DFT results

Crystal & Case & Functional & Remark & Result \\
\hline
a-SiO$_{2}$ with a free-OH surface coverage of 1.4 groups/nm² & etch step (*O)3Si(OH) + HF(g) + NH3(g) → (*O)2SiF(OH) + *OH + NH3(g) (HF breaking the Si-O back bond, with NH3 as the proton's relay), at the Si atom initially coordinated to four O atoms at 1.62, 1.63, 1.65 and 1.66 Å, breaking the 1.66 Å bond, 1.45 nm² supercell & r2SCAN+rVV10 & this method missed its lab check on barriers; a higher saddle may lie on the way; one patch of a glass that a learned potential made; one site of one small amorphous model; the saddle covers only a later part of the step; the saddle may be that of another motion; the surface is metastable, as it has a lower form & activation energy barrier with the start of the path taken as zero 0.22 eV; E$_{TS}$ (relative to separated reactants) -1.64 eV \\
hydrogenated a-Si containing 10 atomic percent hydrogen (represented by H$_{12}$Si$_{108}$) & reaction Si-H + CH3OH → Si-OCH3 + H2 of one molecule with one Si-H bond, cleaving one typical 1.5 Å bond, attacked Si center with r_Si–H = 1.50 Å and r_Si–Si = 2.33/2.35/2.48 Å, leaving H coordinated by 1 Si & r2SCAN on r2SCAN+rVV10 geometries & barely checked against measurements; a learned potential made the glass; other bonds change too; probably about 0.2 eV too low, to judge by coupled cluster on molecules; the highest of 2 saddles & activation barrier ΔE‡ referenced to the molecule's most stable precursor state at the bond 2.38 eV \\
Ge(110), with one F on each top Ge atom & etch step (*Ge)GeF3 + H2O(g) → *GeH + GeF3(OH)(g) (H2O breaking the last Ge-Ge back bond; once the site has reacted with 2 F2), 1.36 nm² cell & r2SCAN+rVV10 & this method missed its lab check on barriers; a higher saddle may lie on the way; the saddle covers only a later part of the step & ΔE‡ relative to the adsorbed reactants 0.97 eV; E$_{TS}$ (relative to separated reactants) 0.16 eV; max(E$_{later}$ − E$_{earlier}$) over all pairs of states on the reaction pathway, desorption included 0.97 eV \\
anatase TiO$_{2}$(001) without adsorbates & etch step CHF3(g) → CF2 (near the surface, with no covalent bond to it) + F (on 1 Ti) + H (on 1 O), with the surface's Ti-O parted (CHF3 breaking its C-F bond), periodic surface cell, 1.28 nm² in area & HSE06-D3(BJ)//r2SCAN+rVV10 & not checked against measurements; a higher saddle may lie on the way; other bonds change too; the saddle covers only a later part of the step; the surface is metastable, as it has a lower form & intrinsic barrier from the adsorbed state 0.71 eV; E$_{TS}$ relative to the separated reactants 0.16 eV; maximum energy climb along the reaction path, from any state to a later one 0.71 eV \\
otherwise clean GaP(110) surface & reaction Al(CH3)2* → AlCH3* + CH3* (decomposition of an adsorbed fragment; the group's CH3 moves to a surface Ga atom that is bonded to its site, and its Al atom bonds to a surface P atom that is two bonds from its site) at two bonded surface atoms (Ga-CH3 and P-Al(CH3)2), simulation box cross-sectional area: 1.25 nm2 & r2SCAN+rVV10 & this method missed its lab check on barriers; the surface rearranged as it relaxed & E$_{TS}$ − E$_{IS}$ (activation barrier from the start of the path) 0.39 eV; E$_{a}$,rev 0.18 eV \\
bare cubic TaN(100), distorted & reaction BH3 → BH2* + H* (dissociative adsorption), 1.54 nm² cell & rev-vdW-DF2//r2SCAN+rVV10 & r2SCAN+rVV10 missed its lab check on barriers; its electronic state is in doubt; the ideal slab's distortion is peculiar to this cell & forward reaction barrier from the adsorbed state 0.84 eV; TS energy vs. separated reactants -1.76 eV \\
otherwise clean germanium (001)-(2×1) surface & reaction SiH2* → SiH* + H* (decomposition of an adsorbed fragment; the group's H moves to a surface Ge atom that is bonded to its site) bridging neighbouring atoms of two dimers in one row (Ge and Sn), slab model with a 2.56 nm² lateral cell & rev-vdW-DF2//r2SCAN+rVV10 & r2SCAN+rVV10 missed its lab check on barriers; the surface rearranged as it relaxed & kinetic barrier, largest minimum-to-TS energy rise 0.83 eV \\
OH-passivated Si(111) with one OH per outermost Si atom & etch step (*Si)3Si(OH) + H2O(g) + H2O(g) → (*Si)2Si(OH)2 + *SiH + H2O(g) (H2O breaking the Si-Si back bond, with a second H2O as the proton's relay), simulation box with 1.15 nm² in-plane area & HSE06-D3(BJ)//r2SCAN+rVV10 & r2SCAN+rVV10 missed its lab check on barriers; a barrierless path may exist; a higher saddle may lie on the way; the saddle covers only a later part of the step & ΔE‡ relative to the adsorbed reactants 2.67 eV; E$_{TS}$ (relative to separated reactants) 1.02 eV \\